Y₃ScO₆ (space group Cmc2₁), at 300 K by r2SCAN -> cubic-to-harmonic force ratio in percent at classical thermal displacements 15, 4ph percentage of the scattering rate of heat-carrying modes 7, percentage contribution of tunneling to thermal conductivity 11